First-principles data

[GGA-PBEsol] MgZnPt2O6 (R3) (remark: doubtful): ε∞ (isotropic average) = 9.850, n∞ (orientational average) = 3.139